HSE gives S on P's site in YZnPO (space group R-3m) (remark: further charges may be stable) a transition level above valence band (+1/-1) of 1.77 eV and a transition level below conduction band (+1/-1) of 0.27 eV. r²SCAN with HSE06 band edges predicts that Nd_Mo in beta-RbNdMo2O8 has a unpaired electrons outside 4f shells (charge +3) of 0.00, a unpaired electrons outside 4f shells (charge +2) of 1, a unpaired electrons outside 4f shells (charge 0) of 1, a unpaired electrons outside 4f shells (charge -1) of 0.00, a unpaired electrons outside 4f shells (charge -2) of 1 and a unpaired electrons outside 4f shells (charge -3) of 0.00. r²SCAN+rVV10 gives the (010) AlCl3 surface (space group C2/m) (outermost layer 2 Cl, subsurface Al) a filled surface states above valence top of 0.90 eV and a tensile surface stress averaged over directions of 0.1 N/m. r²SCAN gives an isolated Si impurity in WCo7 (space group P-6m2) (remark: it replaces W) a heat of solution at saturation of -0.55 eV and a change of volume of -2.7 Å³ per solute atom.